Calculated properties

Compound	Space group	Method	Result
Pd2Cu5Ag2	#12	DFT (r2SCAN)	orbital-resolved DOS at E_F for Pd 4d (eV⁻¹ per Pd atom) 0.23; orbital-resolved DOS at E_F for Cu 3d (eV⁻¹ per Cu atom) 0.097; orbital-resolved DOS at E_F for Ag 4d (eV⁻¹ per Ag atom) 0.048
Ca2NiPt2	#71	DFT (r2SCAN)	orbital-resolved DOS at E_F for Ca 3d (eV⁻¹ per Ca atom) 0.15; orbital-resolved DOS at E_F for Ni 3d (eV⁻¹ per Ni atom) 0.74; orbital-resolved DOS at E_F for Pt 5d (eV⁻¹ per Pt atom) 0.23
Y4BiAs2Te	P2/m	r²SCAN+rVV10	orbital-resolved DOS at E_F for Te 5p (eV⁻¹ per Te atom) 0.065
Sc2WC2	C2/c	DFT (r2SCAN)	orbital-resolved DOS at E_F for Sc 3d (eV⁻¹ per Sc atom) 0.53; orbital-resolved DOS at E_F for W 5d (eV⁻¹ per W atom) 0.54; orbital-resolved DOS at E_F for C 2p (eV⁻¹ per C atom) 0.11
CaMg6Ni6	#71	DFT (r2SCAN)	orbital-resolved DOS at E_F for Ca 3d (eV⁻¹ per Ca atom) 0.45; orbital-resolved DOS at E_F for Ni 3d (eV⁻¹ per Ni atom) 0.64
Y4Fe3B6	C2/m	DFT (r2SCAN)	orbital-resolved DOS at E_F for Y 4d (eV⁻¹ per Y atom) 0.32; orbital-resolved DOS at E_F for Fe 3d (eV⁻¹ per Fe atom) 0.50; orbital-resolved DOS at E_F for B 2p (eV⁻¹ per B atom) 0.066
Au7GaGe2	Cmmm	DFT (r2SCAN)	orbital-resolved DOS at E_F for Au 5d (eV⁻¹ per Au atom) 0.10; orbital-resolved DOS at E_F for Ga 4s (eV⁻¹ per Ga atom) 0.16; orbital-resolved DOS at E_F for Ga 4p (eV⁻¹ per Ga atom) 0.40; orbital-resolved DOS at E_F for Ge 4s (eV⁻¹ per Ge atom) 0.070; orbital-resolved DOS at E_F for Ge 4p (eV⁻¹ per Ge atom) 0.48
TiFeCoGe	#216	DFT (r2SCAN)	orbital-resolved DOS at E_F for Ti 3d (eV⁻¹ per Ti atom) 0.23; orbital-resolved DOS at E_F for Fe 3d (eV⁻¹ per Fe atom) 0.33; orbital-resolved DOS at E_F for Co 3d (eV⁻¹ per Co atom) 0.31; orbital-resolved DOS at E_F for Ge 4s (eV⁻¹ per Ge atom) 0.009; orbital-resolved DOS at E_F for Ge 4p (eV⁻¹ per Ge atom) 0.12